Simulation summary

r2SCAN gives an O atom (of a hydroxyl; neighbours Zn at 2.01 Å (which has 4 O), Ga at 2.01 Å (5 O); H at 0.966 Å; 0.97 Å from the defect) at interstitial H (charge +1; as a hydroxyl; nearest metals Ga at 2.4 Å, Ga at 2.4 Å, Zn at 2.4 Å, Ga at 2.8 Å and Zn at 3.1 Å) in amorphous In-Ga-Zn oxide (In:Ga:Zn = 1:4:1) (remark: not checked against measurements; a learned potential made the glass; without the cell's charged background, about 0.2 eV higher per unit of positive charge; with the core hole its sign may differ) an initial-state O 1s core-level shift (CLS) from the mean O binding energy in the defect-free film of 1.11 eV and an initial-state ΔBE(O 1s) vs. the same atom without the defect of 1.50 eV.
r2SCAN predicts that an O atom (bonded to 3 In and 1 Ga; 2.80 Å from the defect) at an O vacancy holding one H (charge +1; as H on metal; the missing O was bonded to 1 Ga and 3 Zn; nearest metals Ga at 1.8 Å, Zn at 2.1 Å, Zn at 2.4 Å, Zn at 2.5 Å and In at 3.2 Å) in amorphous oxide with a metal composition of In:Ga:Zn = 3:2:1 (remark: not checked against measurements; a learned potential made the glass; without the cell's charged background, about 0.2 eV higher per unit of positive charge; with the core hole its sign may differ) has an initial-state O 1s core-level shift (CLS) from the mean O binding energy in the defect-free film of 0.09 eV and an initial-state ΔBE(O 1s) vs. the same atom without the defect of -0.20 eV.
r2SCAN predicts that an O atom (bonded to 2 Ga and 1 Zn; to 1 In and 2 Ga without the defect; 3.48 Å from the defect) at interstitial H (charge -1; as a hydroxyl; nearest metals Zn at 2.5 Å, In at 2.5 Å, Zn at 2.5 Å, In at 2.6 Å and Zn at 2.6 Å) in amorphous InGaZnO4 quenched at 3 K/ps (remark: not checked against measurements; a learned potential made the glass; it may ionize in a larger cell; metals trap two of the electrons, and in HSE06 such forms are almost never as stable as charge +1; includes a lasting rearrangement of the glass; without the cell's charged background, about 0.2 eV higher per unit of positive charge; with the core hole its sign may differ) has an initial-state O 1s core-level shift (CLS) from the mean O binding energy in the defect-free film of -0.14 eV and an initial-state ΔBE(O 1s) vs. the same atom without the defect of -0.61 eV.
r2SCAN gives an O atom (bonded to 3 In and 1 Zn; 3.31 Å from the defect) at an O vacancy (charge +2; the missing O was bonded to 4 In; nearest metals In at 2.3 Å, In at 2.7 Å, In at 2.7 Å, In at 2.9 Å and In at 3.5 Å) in a-InZnO (In:Zn = 5:1) (remark: not checked against measurements; a learned potential made the glass; includes a lasting rearrangement of the glass; without the cell's charged background, about 0.2 eV higher per unit of positive charge; with the core hole its sign may differ) an initial-state O 1s core-level shift (CLS) from the mean O binding energy in the defect-free film of 0.20 eV and an initial-state ΔBE(O 1s) vs. the same atom without the defect of 0.05 eV.
r2SCAN gives an O atom (bonded to 3 Ga; 3.66 Å from the defect) at an O vacancy (charge 0; the missing O was bonded to 3 Ga; nearest metals Ga at 1.5 Å, Ga at 1.9 Å, Ga at 2.1 Å, Zn at 3.2 Å and Zn at 3.6 Å) in a-GaZnO (Ga:Zn = 1:1) (remark: not checked against measurements; a learned potential made the glass; includes a lasting rearrangement of the glass; with the core hole its sign may differ) an initial-state O 1s core-level shift (CLS) from the mean O binding energy in the defect-free film of 0.28 eV and an initial-state ΔBE(O 1s) vs. the same atom without the defect of -0.09 eV.
r2SCAN predicts that an O atom (bonded to 3 Ga; 3.67 Å from the defect) at an O vacancy (charge +2; the missing O was bonded to 3 Ga; nearest metals Ga at 1.7 Å, Ga at 1.9 Å, Ga at 2.5 Å, Ga at 3.3 Å and Zn at 3.3 Å) in a-GaZnO (Ga:Zn = 2:1) (remark: not checked against measurements; a learned potential made the glass; includes a lasting rearrangement of the glass; without the cell's charged background, about 0.2 eV higher per unit of positive charge; with the core hole its sign may differ) has an initial-state O 1s core-level shift (CLS) from the mean O binding energy in the defect-free film of -0.61 eV and an initial-state ΔBE(O 1s) vs. the same atom without the defect of -0.10 eV.
r2SCAN gives an O atom (bonded to 2 In and 1 Zn; 3.61 Å from the defect) at interstitial H (charge +1; as a hydroxyl; nearest metals In at 2.5 Å, In at 2.5 Å, In at 2.8 Å, In at 3.0 Å and In at 3.3 Å) in amorphous oxide with a metal composition of In:Ga:Zn = 4:1:1 (remark: not checked against measurements; a learned potential made the glass; without the cell's charged background, about 0.2 eV higher per unit of positive charge; with the core hole its sign may differ) an initial-state O 1s core-level shift (CLS) from the mean O binding energy in the defect-free film of -0.10 eV and an initial-state ΔBE(O 1s) vs. the same atom without the defect of 0.12 eV.
r2SCAN predicts that an O atom (bonded to 1 In and 2 Ga; 2.99 Å from the defect) at an O vacancy (charge 0; the missing O was bonded to 1 In and 2 Ga; nearest metals Ga at 1.5 Å, In at 1.9 Å, Ga at 2.4 Å, Ga at 3.3 Å and Ga at 3.7 Å) in amorphous oxide with a metal composition of In:Ga:Zn = 2:3:1 (remark: not checked against measurements; a learned potential made the glass; with the core hole its sign may differ) has an initial-state O 1s core-level shift (CLS) from the mean O binding energy in the defect-free film of -0.52 eV and an initial-state ΔBE(O 1s) vs. the same atom without the defect of 0.04 eV.
r2SCAN predicts that an O atom (bonded to 4 In; 3.76 Å from the defect) at an O vacancy (charge +2; the missing O was bonded to 2 In and 1 Zn; nearest metals Zn at 2.2 Å, In at 2.3 Å, In at 2.9 Å, Ga at 3.0 Å and In at 3.6 Å) in amorphous oxide with a metal composition of In:Ga:Zn = 10:1:1 (remark: not checked against measurements; a learned potential made the glass; without the cell's charged background, about 0.2 eV higher per unit of positive charge; with the core hole its sign may differ) has an initial-state O 1s core-level shift (CLS) from the mean O binding energy in the defect-free film of 0.75 eV and an initial-state ΔBE(O 1s) vs. the same atom without the defect of 0.15 eV.
r2SCAN gives an O atom (bonded to 3 In and 1 Ga; 3.19 Å from the defect) at an O vacancy (charge +2; the missing O was bonded to 2 In and 1 Ga; nearest metals In at 2.0 Å, In at 2.1 Å, Ga at 2.4 Å, In at 2.9 Å and Ga at 3.4 Å) in a-InGaO (In:Ga = 2:1) (remark: not checked against measurements; a learned potential made the glass; includes a lasting rearrangement of the glass; without the cell's charged background, about 0.2 eV higher per unit of positive charge; with the core hole its sign may differ) an initial-state O 1s core-level shift (CLS) from the mean O binding energy in the defect-free film of -0.16 eV and an initial-state ΔBE(O 1s) vs. the same atom without the defect of -0.02 eV.